Q: What does r2SCAN give for W replacing Ga in GaN (+1 charge state with 2 unpaired e⁻)?
A: The displacement of W from the lattice site is 0.09 Å.